When gamma-Ca2SiO4 (space group Pnma) is calculated with diffusion Monte Carlo on cohesion (with LDA's fixed nodes, against r2SCAN), the diffusion Monte Carlo correction to the cohesive energy is -0.06 eV/atom.